Simulation summary

the reaction C2H4* → 2 CH2* on Ru(10-15); rev-vdW-DF2; breaking C–C bond length in the transition state: 2.06 angstrom; magnitude of the TS imaginary frequency with the slab atoms held fixed: 454 cm⁻¹; net QTAIM charge on the adsorbate in the transition state: -0.50 e; ΔZPE‡ (forward): -0.09 eV
decomposition of surface-bound NCCN to 2 surface-bound CN fragments on the Ir(111) facet; rev-vdW-DF2; breaking C–C bond length in the transition state: 1.80 angstrom; magnitude of the TS imaginary frequency with the slab atoms held fixed: 512 cm⁻¹; net QTAIM charge on the adsorbate in the transition state: -0.88 e; ΔZPE‡ (forward): -0.08 eV
CHCHCH* → C₂H₂* + CH* on Si-terminated CoSi₂(111); rev-vdW-DF2; breaking C–C bond length in the transition state: 2.37 angstrom; magnitude of the TS imaginary frequency with the slab atoms held fixed: 223 cm⁻¹; net QTAIM charge on the adsorbate in the transition state: -2.36 e; ΔZPE‡ (forward): -0.07 eV
CH₃CC* → CH₃* + C2* on Al-terminated RuAl(100); rev-vdW-DF2; breaking C–C bond length in the transition state: 2.05 angstrom; magnitude of the TS imaginary frequency with the slab atoms held fixed: 383 cm⁻¹; net QTAIM charge on the adsorbate in the transition state: -2.48 e; ΔZPE‡ (forward): -0.08 eV